[SevenNet-0 (machine-learned potential)] FeCoNi6 [Cmcm]: shear modulus (VRH average) = 64.76 GPa, Young's modulus (Voigt–Reuss–Hill average) = 175.7 GPa, maximum phonon frequency at Γ (simulation cell) = 309.1 cm-1, energy relative to the composition-weighted average of CoNi3 and FeNi3 in their I4/mmm forms = 4.532 meV per atom, ν (Hill average) = 0.356, vL (polycrystal) = 5.724 km s⁻¹
[PBEsol+SOC] tetragonal NiCo3Mn4 (110) surface [P4/mmm], 4.0 Å film: D(E) averaged from about 0.2 eV below to about 0.2 eV above EF = 1.287 states/eV per atom, maximum local spin moment = 3.816 μ_B, largest magnitude of the atomic orbital moment μL = 0.107 μ_B
[r2SCAN+D3(BJ)-ATM] SrCuTeF [P4/nmm], Sb substituting for Te, 1 in 8 (remark: doubtful): cell spin magnetic moment = 0.286 μ_B, maximum local spin moment = 0.041 μ_B
[optB88-vdW] karrooite (magnesium dititanate), carbon dopant on an oxygen site (next to 2 Mg and 2 Ti), 1 in 30: calculated HOMO-LUMO gap = 0.651 eV
[PBEsol+DMFT] 2H-tungsten(IV) selenide, iron dopant on a tungsten site, 1 in 8: maximum dynamically screened moment of a d shell in the paramagnetic state = 1.917 μ_B, instantaneous d-shell moment (maximum over sites) = 2.588 μ_B
[DFT-PBEsol] AlHf3C2 MAX phase [P63/mmc], neutral aluminum-site vacancy, 36-atom cell: D(E) averaged from about 0.4 eV below to about 0.4 eV above EF = 0.331 states/eV per atom
[BEEF-vdW] orthorhombic CuPd3O6 [Cmmm], neutral native copper interstitial, 30-atom cell: D(E) averaged from about 0.4 eV below to about 0.4 eV above EF = 0.334 states/eV per atom
[DFT-PBEsol] orthorhombic GaMg2PN4 [Pmn21], arsenic dopant on a nitrogen site (site 3 of 3), 1 in 16: substitution energy E_sub = 2.7 eV
[DFT-HSE06] Ag3VSSe3 [R3m], P substituting for S, 1 in 4: calculated largest eigenvalue gap in the neighborhood of the Fermi level = 1.315 eV, calculated HOMO-LUMO gap = 0.000 eV
[PET-OMat-S (machine-learned potential)] tetragonal Pd2NpSi2 [I4/mmm] (remark: not the ground state): mean atomic volume = 17 Å³/atom
[PET-OMAD-S (machine-learned potential)] tetragonal AlTa4Si [I422], tungsten dopant on a tantalum site, 1 in 16: substitution energy E_sub = 0.5 eV
[DFT-HSE06] orthorhombic TaBa2RbO5 (010) surface [Immm], 12.9 Å film: ionization potential = 5.5 eV